Calculated properties

When the Al2GaN2P(11-20) surface (space group P3m1, no. 156) (10.0 Å thick film) is calculated with r²SCAN, the ionization potential is 4.66 eV.
We ran r²SCAN+D3(BJ) on Pt2SSe2Te (space group Pm) and found that its density of states within about 0.4 eV of the Fermi level is 0.232 states/eV per atom.
When sulfur replacing selenium in Sr3SeTe2 (space group C2/m, no. 12) (substituted fraction x = 1/5) is calculated with WC, the theoretical widest gap near the Fermi level is 2.037 eV and the theoretical gap between filled and empty levels is 2.037 eV.
When the (110) surface of PdCuZnAl (space group F-43m) (6.3 Å film) is calculated with BEEF-vdW, the theoretical band gap is 0.00 eV.
When the (001) surface of HgP2 (space group P43212) (9.8 Å film) is calculated with r²SCAN, the ionization potential is 4.91 eV.
We ran GGA-PBEsol on gallium replacing boron in Mg2B (space group P-3m1, no. 164) (substituted fraction x = 1/18) and found that its substitution energy is 1.83 eV.
We ran r²SCAN on neutral interstitial hydrogen in Fe3Ti2Sb2 (space group R3m, no. 160) (28 atoms per supercell) (remark: doubtful: the run may have ended in a false, metastable or unconverged electronic or spin state) and found that its largest shift of a host atom is 0.116 Å.
When Fe substituting for In (site 2 of 3) in In3P2As (space group P-4m2) (1 in 24) is calculated with r²SCAN+rVV10, the substitution energy is 1.45 eV.